According to HSE06 hybrid DFT, barium gallium niobium oxide (Ba<sub>2</sub>GaNbO<sub>6</sub>) [Fm-3m] ((111) biaxial strain, ε<sub>∥</sub> = +3%, ε<sub>⊥</sub> = 0) has a calculated minimum direct energy gap of 4.558 eV.
At the r2SCAN meta-GGA level, Cd<sub>2</sub>Pb<sub>3</sub>S<sub>2</sub>Se<sub>3</sub> [R3m] shows an E<sub>f</sub> of -0.67 eV/atom.